With DFT-r2SCAN, we obtain for PtAu2Sn8 (C2/m) a D(E$_{F}$) of 0.40 per eV per atom.
Calculations on U4Ru7Ge6 (Im-3m) with DFT-r2SCAN yield a D(E$_{F}$) of 1.12 per eV per atom.